Task: estimate the PET-OMat-S (machine-learned potential) result for AlNaSi (P4/nmm) (+2% biaxial strain in the (001) plane).
Answer: lowest optical phonon frequency at Γ (imaginary shown as negative) 110.4 cm^-1

Q: What does PET-MAD-S 1.6+D3(BJ) (machine-learned potential) give for C12H12S4 (P21/c)?
A: The lowest optical phonon frequency at Γ (imaginary shown as negative) is 15.10 cm^-1.

Q: What does PET-OMat-S (machine-learned potential) give for C2Ge5Si5 (Cm)?
A: The lowest optical phonon frequency at Γ (imaginary shown as negative) is 47.31 cm^-1.

Task: estimate the GGA-PBEsol result for KNaO6Ta2 (Amm2).
Answer: lowest optical phonon frequency at Γ (imaginary shown as negative) 40.45 cm^-1, ⟨ε∞⟩ 5.409 and direction-averaged n(0) 2.326

Q: What does r²SCAN give for BaMg2O7Si2 (C2/c) (+3% biaxial strain in the (001) plane)?
A: The lowest optical phonon frequency at Γ (imaginary shown as negative) is 49.30 cm^-1.

Q: What does PET-OMat-S (machine-learned potential) give for FeMo4 (I4/m)?
A: The lowest optical phonon frequency at Γ (imaginary shown as negative) is 144.7 cm^-1.

Task: estimate the GGA-PBEsol result for ClFH8P2 (F-43m).
Answer: lowest optical phonon frequency at Γ (imaginary shown as negative) -110.0 cm^-1, ⟨ε∞⟩ 3.579, direction-averaged n(0) 1.892 and double refraction (ne − no) 0.000

Task: estimate the SevenNet-0 (machine-learned potential) result for CuFOSr (P4/nmm).
Answer: lowest optical phonon frequency at Γ (imaginary shown as negative) -182.6 cm^-1